Computed values

r2SCAN+SOC predicts that ThPtSn (space group F-43m) (remark: The undoped crystal's own electrons and holes change the coefficient by 10 μV/K or more up to 10¹⁸ per cm³ at 600 K and up to 10¹⁹ at 900 K, and the second set's often at heavier doping and lower temperature too. Those values hang on the gap, and on giving electrons and holes the same relaxation time. HSE06 gives these bands a gap of 0.95 eV) has a ratio of electrical conductivity to relaxation time at 600 K without doping of 0.016 ×10¹⁸ per Ω m s and a ratio of electrical conductivity to relaxation time at 900 K without doping of 0.33 ×10¹⁸ per Ω m s.
r²SCAN gives NaScS₂ (space group R3̄m) (300 K) a lattice heat conductivity of 6.5 W/(m K), an isotope-pure lattice thermal conductivity (LTC) of 6.5 W/(m K), a κph with boundary scattering for 100 nm grains of 5.2 W/(m K), a thermal diffusivity α (lattice only) of 3.4 mm²/s, an isochoric heat capacity Cv of 1.88 MJ/(m³ K) and a heat-capacity-weighted mean anharmonic linewidth relative to frequency (%) of 1.4.